Calculations on rhenium interstitial in amorphous TaB<sub>2</sub> (geometry-optimized from the largest cavities, site average) with DFT (r2SCAN) (remark: a learned potential made the glass) yield a Bader charge of Re (at the easiest hop's saddle) of -0.11 e, a Bader volume of Re (at the easiest hop's saddle) of 15.4 Å³, a magnetic moment of Re (at the easiest hop's saddle) of 0 μB and a distance from Re to its nearest atom (at the easiest hop's saddle) of 2.07 Å.